Sn2CGe (space group R3m) was studied in GGA-PBE (remark: doubtful), where its average band velocity magnitude at EF equals 4.358 10⁵ m/s.
BaY2Zr (space group P-6m2) was studied in GGA-PBEsol (remark: doubtful), where its average band velocity magnitude at EF equals 2.395 10⁵ m/s.